Computed values

Hf_Ge-doped rutile-type GeO2 (P42/mnm) at 6.25% Ge-site occupancy (2.2×10^21 cm^-3), periodically doped with neutral impurities, r2SCAN cell parameters from before doping, excluding SOC by r2SCAN (remark: not checked against measurements) → shift of the valence band edge on doping (aligned at the host's cores) -0.017 eV, spectral weight kept by the valence band edge 99 %, share of the valence band edge on Hf 0.1 %, shift of the conduction band edge on doping (aligned at the host's cores) 0.299 eV, spectral weight kept by the conduction band edge 91 %, share of the conduction band edge on Hf 0.8 %
AlSb (F-43m) with Si replacing 3.12% of the Sb atoms (5.4×10²⁰ cm⁻³), without spin-orbit coupling, r2SCAN+rVV10 cell size and shape kept as before doping, periodically spaced neutral dopants by TASK on r2SCAN geometries (remark: not checked against measurements) → shift of the valence band edge on doping (aligned at the host's cores) 0.076 eV, spectral weight kept by the valence band edge 99 %, share of the valence band edge on Si 2.3 %, shift of the conduction band edge on doping (aligned at the host's cores) 0.038 eV, spectral weight kept by the conduction band edge 99 %, share of the conduction band edge on Si 0.7 %
GaAlAs2 (P-4m2) with Mg on 6.25% of the Ga sites (6.8×10²⁰ cm⁻³), ordered alloy, periodic array of neutral dopants, at the undoped r2SCAN lattice, no spin-orbit coupling by LAK on r2SCAN geometries (remark: not checked against measurements) → shift of the valence band edge on doping (aligned at the host's cores) 0.059 eV, spectral weight kept by the valence band edge 97 %, share of the valence band edge on Mg 0.5 %, shift of the conduction band edge on doping (aligned at the host's cores) 0.062 eV, spectral weight kept by the conduction band edge 82 %, share of the conduction band edge on Mg 0.1 %